DFT results

A neutral vacancy on the W sublattice in C1 N1 Ta2 W2 [P2/m] (periodic cell with 24 atoms) was studied in GGA-PBEsol, where its density of states within about 0.4 eV of the Fermi energy equals 0.402 states/eV per atom. Within vdW-DF, Ni1 Pt7 [Fmmm] (two solute atoms near each other) is found to have a density of states within about 0.4 eV of the Fermi energy of 1.612 states/eV per atom, a near-E_F spin polarization of -12.42 %, a total spin magnetic moment of the cell of 2.928 μB and a largest local spin magnetic moment μ_spin of 0.639 μB.